DFT results

Calculations on AlN5Sc3Y in Imm2 with DFT-PBEsol yield an avg. distance from Al to its 6 NNs of 2.196 Å.
Calculations on AlN2Sc in Cm with DFT-r2SCAN yield an avg. distance from Al to its 6 NNs of 2.097 Å.